First-principles data

TaHfW3 (space group I4mm) by rev-vdW-DF2 → density of states within about 0.2 eV of the Fermi level 0.868 states/eV per atom
Ta5Fe (space group P4/mmm, No. 123), biaxial ε∥ = +2.4%, (100) plane by mBEEF → density of states within about 0.2 eV of the Fermi level 0.935 states/eV per atom, spin polarisation near the Fermi level 8.82 %, largest spin moment on one atom 1.666 μB
LaScGa2 (space group P4/mmm, No. 123) by r2SCAN meta-GGA → density of states within about 0.2 eV of the Fermi level 0.564 states/eV per atom, mean Fermi velocity 4.045 10⁵ m/s, Drude plasma energy (mean over directions) 3.848 eV, Drude plasma energy (in the basal plane) 4.257 eV, Drude plasma energy (along c) 2.860 eV, resistivity times mean free path, ρλ (mean over directions) 18.09 10⁻¹⁶ Ω m²
Ti3Fe (space group Immm) by WC → density of states within about 0.2 eV of the Fermi level 1.110 states/eV per atom, mean Fermi velocity 2.291 10⁵ m/s
Sc2S (space group P4/nmm, No. 129) by HISS → density of states within about 0.2 eV of the Fermi level 0.510 states/eV per atom
Ca2Li3Ga (space group Cm), on the lattice of Ca2Au3Ga by HSE06 hybrid DFT → density of states within about 0.2 eV of the Fermi level 0.480 states/eV per atom
Hf2ZrLiN (space group P4/mmm) by HISS → density of states within about 0.2 eV of the Fermi level 0.334 states/eV per atom
ZrPd2P2 (space group P-3m1, No. 164) by DFT (PBEsol) → density of states within about 0.2 eV of the Fermi level 0.621 states/eV per atom, shear modulus (Hill average) 60.31 GPa, Young's modulus (Hill average) 161.1 GPa, elastic constant C11 234.2 GPa, elastic constant C12 114.8 GPa, elastic constant C13 137.1 GPa
TiTa2Nb3 (space group P4/mmm, No. 123), [110] axis strained uniaxially by -1.5% by OFR2 → density of states within about 0.2 eV of the Fermi level 1.646 states/eV per atom, energy relative to the unstrained cell 1.247 meV/atom, uniaxial stress, positive in tension -1.511 GPa
EuCuCoP2 (space group I-4m2, No. 119) by DFT (PBEsol) → density of states within about 0.2 eV of the Fermi level 1.122 states/eV per atom, spin polarisation near the Fermi level 60.90 %, shear modulus (Hill average) 77.83 GPa, Young's modulus (Hill average) 193.2 GPa, elastic constant C11 235.3 GPa, elastic constant C12 60.76 GPa
Pt2CuAl5 (space group Pm, No. 6) by SCAN → density of states within about 0.2 eV of the Fermi level 0.276 states/eV per atom
B19 TiPt, applied [100]–[010] shear of +3.38% by HSE06 hybrid DFT → density of states within about 0.2 eV of the Fermi level 0.660 states/eV per atom, mean Fermi velocity 4.395 10⁵ m/s, energy relative to the unstrained cell 4.092 meV/atom, shear stress 2.522 GPa
TiPt6Pd (space group P4/mmm, No. 123), biaxial ε∥ = +1%, (001) plane by r2SCAN meta-GGA → density of states within about 0.2 eV of the Fermi level 0.879 states/eV per atom, energy relative to the unstrained cell 2.581 meV/atom, mean in-plane stress, positive in tension 2.653 GPa
TiAg5 (space group P4/mmm, No. 123), constrained to the ZrAg5 lattice by r2SCAN meta-GGA → density of states within about 0.2 eV of the Fermi level 0.462 states/eV per atom, spin polarisation near the Fermi level 16.04 %, largest spin moment on one atom 1.145 μB, Drude plasma energy (mean over directions) 5.089 eV, Drude plasma energy (in the basal plane) 5.192 eV, Drude plasma energy (along c) 4.877 eV
MoRu (space group P4/nmm, No. 129) by HSE06 hybrid DFT → density of states within about 0.2 eV of the Fermi level 0.703 states/eV per atom, mean Fermi velocity 4.530 10⁵ m/s
B19 TiAu, biaxial ε∥ = +0.5%, (001) plane by DFT (PBEsol) (remark: doubtful: the average over energy may be far from the value at the Fermi level itself, and can even change the other way) → density of states within about 0.2 eV of the Fermi level 0.985 states/eV per atom